Within DFT-HSE06, monoclinic CuSc2CrO6 (space group #12) is found to have a largest spin moment on one atom of 1.799 μB.
tetragonal BaAg3Ga (space group #107) was studied in DFT-r2SCAN, where its density of states within about 0.4 eV of the Fermi level equals 0.450 states/eV per atom and its highest zone-centre vibration of the computed cell equals 171.2 cm⁻¹.
trigonal CsNa2I3 (space group #164) was studied in PET-OMAD-S (machine-learned potential), where its volume equals 39.3 Å³/atom.
Within MACE-MPA-0 (machine-learned potential), V3C2N (space group Immm) (+1% biaxial strain in the (001) plane) is found to have a volume of 9.0 Å³/atom.
Ta2GaC MAX phase (space group #194) was studied in DFT-r2SCAN, where its lowest optical phonon at the zone centre (negative if imaginary) equals 63.78 cm⁻¹.
Within DFT-r2SCAN, monoclinic Ca2Ge2TeSe3 (space group #6) is found to have an electron effective mass of 0.27 m_e.
In experiments on ZnSiO3 (phase not stated), the formation enthalpy is -294.6 kcal/mol (298 K). rhombohedral zinc metasilicate (space group #161) was studied in r2SCAN+D3(BJ), where its formation energy equals -2.32 eV/atom.
Within DFT-PBEsol, hexagonal TaGeSe2 (space group #187) is found to have an elastic constant C13 of 25.99 GPa, an elastic constant C33 of 193.7 GPa, an elastic constant C44 of 9.34 GPa, a Drude plasma energy (mean over directions) of 3.841 eV, a Drude plasma energy (in the basal plane) of 4.427 eV and a Drude plasma energy (along c) of 2.247 eV.